TiN(111) slab capped by a complete layer of NH in place of the next N plane, W atom (in F5W; bonded to 5 F, and to N of the surface) of the adsorbed product of the step N-H* + WF6 → N-WF5* + HF, coverage 1.08 per nm² by r2SCAN+rVV10 (remark: an idealized termination; the product may have lower forms) → W-F bond length (min) 1.88 Å, longest W–F bond length 1.92 Å, length of the W-N bond to the substrate 1.87 Å, Δz above the uppermost heavy atom of the adsorbate-free surface 2.1 Å